Calculated properties

| compound | space group | theory | result |
|---|---|---|---|
| Heusler LuPd2In | Fm-3m | DFT (PBEsol) | ω_log 8.0 meV; London magnetic penetration depth of the defect-free crystal 39 nm; clean-limit coherence length 2067 nm; product λ⟨ω²⟩ of EPC constant and mean square phonon frequency 48 meV² |
| Sr7Mg | P4/mmm | DFT (PBEsol) | ω_log 7.9 meV; product λ⟨ω²⟩ of EPC constant and mean square phonon frequency 33 meV² |
| AcSn2Tc4 | Cmmm | DFT (PBEsol) | ω_log 16.2 meV; product λ⟨ω²⟩ of EPC constant and mean square phonon frequency 140 meV² |
| GaLiZn | P-6m2 | DFT (PBEsol) | ω_log 10.7 meV; London magnetic penetration depth of the defect-free crystal 35 nm; clean-limit coherence length 1079 nm; Fermi-surface variation of the superconducting energy gap Δ 80 %; product λ⟨ω²⟩ of EPC constant and mean square phonon frequency 151 meV² |
| GaNaSi | P4/nmm | DFT (PBEsol) | ω_log 7.6 meV; London magnetic penetration depth of the defect-free crystal 65 nm; clean-limit coherence length 2101 nm; product λ⟨ω²⟩ of EPC constant and mean square phonon frequency 148 meV² |
| B4ScY | P6/mmm | DFT (PBEsol) | ω_log 45.4 meV; London magnetic penetration depth of the defect-free crystal 43 nm; clean-limit coherence length 2779 nm; product λ⟨ω²⟩ of EPC constant and mean square phonon frequency 1056 meV² |
| Al2MgPt | Cmcm | DFT (PBEsol) | ω_log 18.2 meV; product λ⟨ω²⟩ of EPC constant and mean square phonon frequency 209 meV² |
| InLa2Th | P4/mmm | DFT (PBEsol) | ω_log 7.2 meV; London magnetic penetration depth of the defect-free crystal 74 nm; clean-limit coherence length 21 nm; Fermi-surface variation of the superconducting energy gap Δ 24 %; product λ⟨ω²⟩ of EPC constant and mean square phonon frequency 93 meV² |
| InPb | R-3m | DFT (PBEsol) | ω_log 5.1 meV; London magnetic penetration depth of the defect-free crystal 34 nm; clean-limit coherence length 179 nm; Fermi-surface variation of the superconducting energy gap Δ 31 %; product λ⟨ω²⟩ of EPC constant and mean square phonon frequency 46 meV² |
| Ac3CaP2Te2 | R-3m | DFT (PBEsol) | ω_log 14.3 meV; product λ⟨ω²⟩ of EPC constant and mean square phonon frequency 47 meV² |
| CPbSc3 | Pm-3m | DFT (PBEsol) | ω_log 28.0 meV; product λ⟨ω²⟩ of EPC constant and mean square phonon frequency 204 meV² |
| Hf2STl | P-6m2 | DFT (PBEsol) | ω_log 13.0 meV; product λ⟨ω²⟩ of EPC constant and mean square phonon frequency 120 meV² |
| Be2Ge2ScTi | P63/mmc | DFT (PBEsol) | ω_log 25.5 meV; product λ⟨ω²⟩ of EPC constant and mean square phonon frequency 324 meV² |
| AlB4Be2 | Immm | r2SCAN meta-GGA | ω_log 39.7 meV; defect-free London length λ_L with the r2SCAN functional 31 nm; intrinsic coherence length ξ_0 from r²SCAN 252 nm; superconducting gap variation over the Fermi surface (r2SCAN) 44 %; r2SCAN-calculated λ × mean-squared phonon energy 1568 meV² |
| H2NiRh | R-3m | DFT (PBEsol) | ω_log 26.8 meV; London magnetic penetration depth of the defect-free crystal 41 nm; clean-limit coherence length 3927 nm; product λ⟨ω²⟩ of EPC constant and mean square phonon frequency 690 meV² |
| TlPb6S7 | R-3 | DFT (PBEsol) | ω_log 11.0 meV; London magnetic penetration depth of the defect-free crystal 105 nm; clean-limit coherence length 111 nm; Fermi-surface variation of the superconducting energy gap Δ 27 %; product λ⟨ω²⟩ of EPC constant and mean square phonon frequency 125 meV² |
| C49 HfSi2 | Cmcm | DFT (PBEsol) | ω_log 23.7 meV; product λ⟨ω²⟩ of EPC constant and mean square phonon frequency 201 meV² |
| Sc2ReOs3 | P63/mmc | DFT (PBEsol) | ω_log 14.2 meV; London magnetic penetration depth of the defect-free crystal 68 nm; clean-limit coherence length 17 nm; Fermi-surface variation of the superconducting energy gap Δ 34 %; product λ⟨ω²⟩ of EPC constant and mean square phonon frequency 278 meV² |
| LiPb3 | Pm-3m | DFT (PBEsol) | ω_log 6.2 meV; London magnetic penetration depth of the defect-free crystal 37 nm; clean-limit coherence length 136 nm; Fermi-surface variation of the superconducting energy gap Δ 27 %; product λ⟨ω²⟩ of EPC constant and mean square phonon frequency 80 meV² |
| AcTh2 | I4/mmm | DFT (PBEsol) | ω_log 7.4 meV; London magnetic penetration depth of the defect-free crystal 48 nm; clean-limit coherence length 52 nm; Fermi-surface variation of the superconducting energy gap Δ 24 %; product λ⟨ω²⟩ of EPC constant and mean square phonon frequency 69 meV² |
| Ti2TaIn | P4/mmm | DFT (PBEsol) | ω_log 14.4 meV; London magnetic penetration depth of the defect-free crystal 56 nm; clean-limit coherence length 217 nm; Fermi-surface variation of the superconducting energy gap Δ 48 %; product λ⟨ω²⟩ of EPC constant and mean square phonon frequency 181 meV² |
| GeLaORu | P4/nmm | DFT (PBEsol) | ω_log 11.1 meV; London magnetic penetration depth of the defect-free crystal 81 nm; clean-limit coherence length 186 nm; Fermi-surface variation of the superconducting energy gap Δ 150 %; product λ⟨ω²⟩ of EPC constant and mean square phonon frequency 161 meV² |
| LaLuMg2 | Fm-3m | DFT (PBEsol) | ω_log 10.8 meV; London magnetic penetration depth of the defect-free crystal 70 nm; clean-limit coherence length 1566 nm; product λ⟨ω²⟩ of EPC constant and mean square phonon frequency 91 meV² |
| Li3Zn | Fm-3m | DFT (PBEsol) | ω_log 10.3 meV; London magnetic penetration depth of the defect-free crystal 39 nm; clean-limit coherence length 174 nm; Fermi-surface variation of the superconducting energy gap Δ 33 %; product λ⟨ω²⟩ of EPC constant and mean square phonon frequency 284 meV² |